[hybrid DFT (HSE06)] VNiSi (space group P63/mmc, hexagonal): elastic Debye temperature θD = 509.9 K
[HISS] ZrCuAl2 (space group P4/mmm, tetragonal): elastic Debye temperature θD = 507.2 K
[DFT (PBEsol)] CaLi4P2 (space group R-3m, rhombohedral): elastic Debye temperature θD = 595.6 K
[hybrid DFT (HSE06)] WIr5 (space group Cmmm): elastic Debye temperature θD = 450.3 K